Computed values

hybrid DFT (HSE06) predicts that Li₂CaAl₂O₂N₂ [P4₂/m] has a total magnetic moment per atom of 0.00 Bohr magnetons per atom.
hybrid DFT (HSE06) gives Si₁₂C₁₁ [C222] a calculated E_gap of 1.59 eV.
HSEsol gives Pt₂OS [P4̄m2] a calculated E_gap of 1.30 eV.
DFT (r2SCAN) predicts that Ni₉Al₆Si₁₀ [R3̄m] has a shear modulus G of 90 GPa and a tensile modulus of 228 GPa.
DFT (r2SCAN) predicts that MgSc₈(SH)₆Se₂S₈ [C2] has an energy relative to competing phases of 50 meV/atom.
r2SCAN+rVV10 predicts that a neutral Ge vacancy in LiAgHgGeSe4 [I-4] (Ge-rich) has an E_form of 3.19 eV.
hybrid DFT (HSE06) gives CaSi₄O₉ [P1̄] a calculated minimum direct band gap of 6.86 eV.
HSEsol predicts that boron oxide-I has a total magnetic moment per atom of 0.00 Bohr magnetons per atom.
r2SCAN+rVV10 predicts that KTi₆Bi₄Sb₄ [P6/mmm] has a density of 7.05 g/cm^3, a cohesive energy of the solid of 3.91 eV atom⁻¹ and a total DOS at the Fermi energy of 0.50 per eV per atom.
HSE06+MBD-FI (on r2SCAN+rVV10's structures) gives Co₂₀TaSe₄₂ [R3̄] (scheme: MBD-FI, parts: layers) an E_exf (HSE06+MBD-FI) of 29.3 meV Å⁻².
r2SCAN+U predicts that KCu₃Ni₃Sc(P₂O₇)₄ [P1] has a V/N of 11.3 Å³/atom.
DFT (r2SCAN) gives the (110) L12 Pt₃Ga surface an E_surf of 1.84 J/m2.
r2SCAN+rVV10 gives Ca2HgSn [Fm-3m] a V/N of 27.3 Å³/atom.
DFT (r2SCAN) gives GdVO4 [Ia-3d] a formation energy per atom of -3.11 eV atom⁻¹.
r2SCAN+rVV10 predicts that Sr3SnS4 [Pmmm] has a total magnetic moment per atom of 0.00 Bohr magnetons per atom.
DFT (PBEsol) predicts that LiInO2 [I41/amd] has a shear modulus G of 57 GPa and a tensile modulus of 143 GPa.